Simulation summary

Ge3Te2Se in P3m1 was studied in r2SCAN+rVV10, where its Ge-projected mean phonon frequency equals 115 cm^-1, its Te-projected mean phonon frequency equals 101 cm^-1 and its Se-projected mean phonon frequency equals 111 cm^-1.
KAgZrSeS2 in P21/m (T = 300 K) was studied in DFT-r2SCAN, where its median speed of the phonons responsible for heat conduction along the easiest heat-flow direction equals 1.7 km/s and its median phonon scattering time for heat-carrying modes in the direction of best heat conduction equals 6.3 ps.